Simulation summary

rhombohedral TaLaSr2O6 (space group R-3); MACE-MPA-0 (machine-learned potential); volume: 16 Å^3/atom
monoclinic C6H10S2 (space group P21/c), (001) plane strained biaxially by +1.5%; r2SCAN+D3(BJ) (remark: doubtful); electron band mass: 0.88 m_e
monoclinic ordered CdS0.5Se0.5 (space group C2/m); MS0 (remark: doubtful: it includes the strain energy of another functional's geometry); configurational energy (I41/amd ordering taken as zero): 0.533 meV atom⁻¹
trigonal Co4W3Ta2 (space group P-3m1); PET-OMat-S (machine-learned potential); lowest zone-center optical phonon frequency (negative if imaginary): 75.14 cm^-1
tetragonal OsCoYGe2 (space group I-4m2); r2SCAN meta-GGA; density ρ: 9.567 g/cm³; average nearest-neighbor distance: 2.542 Å; length of lattice vector a: 4.086 Å; unit-cell parameter c: 10.05 Å; mean Os-site bond distance (CN = 4): 2.388 Å
tetragonal BiSn2Ag12As (space group I4/mmm); BEEF-vdW; density of states N(E) averaged over approximately E_F ± 0.4 eV: 0.291 states/eV per atom
orthorhombic Cu2Ag (space group Cmcm); MACE-MPA-0 (machine-learned potential); volume: 14 Å^3/atom
orthorhombic MnPtY (space group Pmma); WC (remark: not the ground state); magnetization M: 0.6 Bohr magnetons per atom
HfSnMgN (space group Cmcm), on the lattice of HfSnZnN; rVV10; density of states N(E) averaged over approximately E_F ± 0.2 eV: 0.293 states/eV per atom
polar orthorhombic zirconium oxide, +4.5% shear, axes [010] and [100]; r2SCAN meta-GGA; elastic strain energy: 8.785 meV atom⁻¹; shear stress τ: 5.412 GPa
tetragonal Nb5V4 (space group I4/mmm); PET-OMat-S (machine-learned potential); heat of formation: 0.1 eV per atom
MgIn2GaSn2 (space group Ibam); r2SCAN meta-GGA; volume: 25 Å^3/atom